First-principles data

compound, theory, remark, log10 of an upper bound on the high-pressure rate constant in s⁻¹ at 200 °C, log10 of an upper bound on the high-pressure rate constant in s⁻¹ at 300 °C, log10 of an upper bound on the high-pressure rate constant in s⁻¹ at 400 °C
gas-phase reaction NbPhCl4 → NbCl4 + Ph, a collision-limit estimate on r2SCAN-D4//PBE0-D3(BJ), not checked against measurements, -2.9, 1.0, 3.7